First-principles data

formula & space group & functional & result \\
\hline
Pd$_{4}$Ti$_{3}$As$_{4}$ & Pm, #6 & r2SCAN & elastic stiffness C11 170 GPa; elastic stiffness C12 105 GPa; elastic stiffness C13 96.2 GPa; elastic stiffness C22 196 GPa; elastic stiffness C23 123 GPa; elastic stiffness C33 248 GPa \\
Rh$_{8}$Ta & I4/mmm, #139 & r2SCAN & elastic stiffness C11 500 GPa; elastic stiffness C12 120 GPa; elastic stiffness C13 209 GPa; elastic stiffness C33 414 GPa; elastic stiffness C44 189 GPa; elastic stiffness C66 113 GPa \\
MoMnLaCaO$_{6}$ & Pc, #7 & r2SCAN+U & elastic stiffness C11 230 GPa; elastic stiffness C12 110 GPa; elastic stiffness C13 108 GPa; elastic stiffness C22 212 GPa; elastic stiffness C23 109 GPa; elastic stiffness C33 226 GPa \\
Al$_{3}$NiMg$_{2}$ & P6$_{3}$/mmc, #194 & r2SCAN & elastic stiffness C11 162 GPa; elastic stiffness C12 59.8 GPa; elastic stiffness C13 40.4 GPa; elastic stiffness C33 203 GPa; elastic stiffness C44 58.5 GPa \\
Ho2O2Se & P-3m1 & r2SCAN & elastic stiffness C11 211 GPa; elastic stiffness C12 88.3 GPa; elastic stiffness C13 77.1 GPa; elastic stiffness C33 219 GPa; elastic stiffness C44 82.9 GPa; elastic stiffness C14 1.8 GPa \\
SnTiCu$_{2}$ & P4/mmm, #123 & r2SCAN & elastic stiffness C11 185 GPa; elastic stiffness C12 101 GPa; elastic stiffness C13 95.4 GPa; elastic stiffness C33 165 GPa; elastic stiffness C44 68.2 GPa; elastic stiffness C66 85.2 GPa \\
Pt$_{2}$Y$_{3}$Ca & Pmc2$_{1}$, #26 & r2SCAN & elastic stiffness C44 14.8 GPa; elastic stiffness C55 25.5 GPa; elastic stiffness C66 23.2 GPa \\
Ga$_{2}$Ba$_{3}$As$_{4}$ & C2/m, #12 & r2SCAN+rVV10 & elastic stiffness C44 17.1 GPa; elastic stiffness C55 21.3 GPa; elastic stiffness C66 14.8 GPa; elastic stiffness C15 -3.1 GPa; elastic stiffness C25 4.5 GPa; elastic stiffness C35 2.0 GPa \\
IrZr$_{2}$Sc & Immm, #71 & r2SCAN & elastic stiffness C44 55.1 GPa; elastic stiffness C55 86.0 GPa; elastic stiffness C66 45.6 GPa \\
GaZn$_{3}$Ir$_{2}$Ca$_{2}$ & Cm, #8 & r2SCAN & elastic stiffness C44 52.9 GPa; elastic stiffness C55 23.0 GPa; elastic stiffness C66 24.8 GPa; elastic stiffness C15 -2.8 GPa; elastic stiffness C25 -0.3 GPa; elastic stiffness C35 -1.8 GPa \\
Au$_{11}$PdSr & C2/m, #12 & r2SCAN & elastic stiffness C44 42.7 GPa; elastic stiffness C55 28.1 GPa; elastic stiffness C66 20.9 GPa; elastic stiffness C15 -1.4 GPa; elastic stiffness C25 -7.5 GPa; elastic stiffness C35 -2.9 GPa \\
azurite Cu$_{3}$(CO$_{3}$)$_{2}$(OH)$_{2}$ & - & r2SCAN & elastic stiffness C46 -1.2 GPa \\